- Pt12Cr3Hf in P4/mmm: DFT (r2SCAN) magnetisation 0.44 T, spin polarisation at Fermi level 52 %
- NpNa2K2O4 in C2/m: r2SCAN+U magnetisation 0.22 T
- Rb3La3PaS8 in R-3m: r2SCAN+rVV10 magnetisation 0.024 T
- ZrMn3Pt12 in P4/mmm: DFT (r2SCAN) magnetisation 0.66 T, spin polarisation at Fermi level 16 %
- MnLi2F4 in P4_322: r2SCAN+U magnetisation 0.77 T
- PuSr2KO6 in P2_1/c: r2SCAN+U magnetisation 0.071 T
- PuNa2SbSe4 in P2/m: r2SCAN+rVV10 magnetisation 0.28 T
- Mn2CuO5 in C2/c: r2SCAN+U magnetisation 0.75 T